Calculated properties

compound & space group & case & method & remark & computed energy gap [eV] & expt. \\
\hline
LaCmBr3Cl3 & No. 174 & +1.5% axial strain in the [11-20] direction & DFT-HSE06 & - & 4.92 & - \\
MnAl & Pm-3m & +2.4% biaxial strain in the (001) plane & MN12-SX & - & 0.00 & - \\
GeSi3O8 & P2/m & - & DFT (LDA) & - & 4.01 & - \\
Ni12InSi3 & No. 123 & - & WC & - & 0.00 & - \\
ScGe3O6H3 & No. 160 & 3 GPa & DFT-PBEsol & - & 1.62 & - \\
ordered Ba0.5Ca0.5Al2Se2Te2 & No. 21 & - & evGW0@r2SCAN & - & 3.51 & - \\
Y4Ir7Ge6 & No. 229 & - & DFT-HSE06 & - & 0.00 & - \\
W2AgTe4 & P3m1 & - & LAK & - & 0.00 & - \\
Mg2Pt4B & No. 65 & 9 GPa & DFT (LDA) & - & 0.00 & - \\
Hf3S5Te & P31m & - & r2SCAN+D3(BJ) & - & 1.09 & - \\
Pb3SeTe2 & P-3m1 & - & DFT-PBEsol & - & 0.48 & - \\
trigonal BaSi2 & - & uniaxially strained by -3% along [1-100], zero transverse strain & DFT (LDA) & - & 0.00 & unstrained BaSi2 (orthorhombic, BaSi2 type, Pnma): band gap = 1.3 eV (300 K, indirect; one of two listed values) \\
MoFe2Pt3 & P4/mmm & -2.4% biaxial strain in the (001) plane, other dimensions held & DFT-PBEsol & - & 0.00 & - \\
Mg2Cd3InCu2 & No. 21 & keeping the Mg2Cd3AgCu2 lattice & DFT-r2SCAN & - & 0.00 & - \\
CsInBiH & P3m1 & -1% biaxial strain in the (0001) plane & sX-LDA & doubtful & 0.18 & - \\
CuBiO2 & No. 194 & - & N12-SX & - & 1.72 & - \\